Calculated properties

* Rh (Fm-3m), Al_Rh-N_i pair, periodic simulation cell of 108 sites: RPBE on rescaled r2SCAN geometries (remark: not checked against measurements; only an order of magnitude, with no vibrational entropy) log₁₀ K_eq for the pairing reaction X + Y ⇌ XY at 100 °C (dilute limit, concentrations normalized per host atom) 2.7, log₁₀ K_eq for the pairing reaction X + Y ⇌ XY at 400 °C (dilute limit, concentrations normalized per host atom) 2.1
* low-cristobalite SiO2(101) (single-silanol coverage: 4.9 nm⁻²), band of the bend of OH bonded to Hf and O (mixed with the torsion of OH bonded to Si; bend of OH bonded to Hf and Si; the lower in wavenumber of 2 such; 2 modes per cell) at the reacting site after the step O-HfCl3* + H2O2 → O-HfCl2(OOH)* + HCl (earlier: HfCl4 binds at O-H and loses Cl as HCl), lateral cell size 1.6 nm²: PBEsol (remark: not checked against measurements; the product may have lower forms; less sure, as it couples to atoms that were held; rough, from few k-points) infrared intensity per cell, sum of the two in-plane polarizations 170 km/mol